Computed values

## tetragonal CdHgSi2P4 (space group I-4)
DFT-HSE06 results
electron effective mass: 0.40 m_e

## CdHg3Zn3Te7 (space group R3m)
LDA+U results
volume: 30.6 Å³/atom

## monoclinic Mn13Co2 (space group C2/m), at a pressure of 7.5 GPa
MEAM (force field) results
volume: 11.6 Å³/atom

## ramsdellite TiO2 (space group Pnma), +1% biaxial strain in the (100) plane
SevenNet-0 (machine-learned potential) results
energy relative to the unstrained cell: 1.419 meV/atom
mean in-plane stress, positive in tension: 1.903 GPa